Compound; System; Theory; Remark; Result
P substituting for Si at the coincidence interface of tetragonal MoSi₂(110) with Ti-terminated TiN(111); most open Si site substituted (one solute per 0.71 nm²), 4:9 commensurate cells, misorientation 0.1°, TiN strains 0.9% and 0.6%; r²SCAN; "not checked against measurements; an idealized interface, with no sites tried inside the TiN"; bulk-to-segregation-site energy difference for the solute, substitutional in bulk MoSi₂ as reference (negative = exothermic segregation) -0.16 eV
B substituting for Si at the coincidence interface of tetragonal MoSi₂(110) with O-terminated α-quartz SiO₂(0001); Γ = 1/1.59 atoms/nm², 9:7 interface supercell, twisted by 19°, SiO₂ lattice strained 4.4% and 4%; r²SCAN; "not checked against measurements; an idealized interface, with no sites tried inside the SiO2; the partner has distorted; the solute relaxes over 1 Å off that site"; energy of the solute at its most stable segregation site minus that on a substitutional site in bulk MoSi₂ -1.24 eV
substitutional Ti on a Mo site at the tetragonal MoSi₂(110)/β-Si₃N₄(0001) coincidence interface; solute substitution for Mo at a distance of 1.1 Å from the interface plane, one solute per 0.53 nm², 3:1 surface-cell coincidence, 29.9° rotation, strain on Si₃N₄ 3.1% and 2.8%; r²SCAN; "not checked against measurements; an idealized interface, with no sites tried inside the Si3N4"; bulk-to-segregation-site energy difference for the solute, substitutional in bulk MoSi₂ as reference (negative = exothermic segregation) 0.01 eV
Ta replacing Si at the (211) twin in C11b-structured MoSi₂; one solute per 0.85 nm² of boundary area; RPBE; not checked against measurements; energy of the solute at its most stable segregation site minus that on a substitutional site in bulk MoSi₂ -2.53 eV